r²SCAN0+SOC gives KRbZnSe2 (Ima2) a formation energy referenced to the Ibam phases of K2ZnSe2 and Rb2ZnSe2 of 4.177 meV per atom.